Simulation summary

formula	case	method	remark	Al 2p3/2 chemical shift referenced to the substrate's own Al 2p3/2 line [eV]
clean (0001) face of Al2O3 in the alpha phase	Al atom (bonded to 2 C and Cl, and to 3 O of the surface) of intact adsorbed AlMe2Cl, 0.73 nm⁻² coverage	PBEsol ΔSCF on r2SCAN+rVV10 geometries	its lab check passed, but had no case like this	1.33